Simulation summary

## PtCo2 (P-3m1)
DFT (r2SCAN) results
bulk modulus: 236 GPa

## ScSiTe3 (R-3)
DFT (r2SCAN) results
bulk modulus: 18 GPa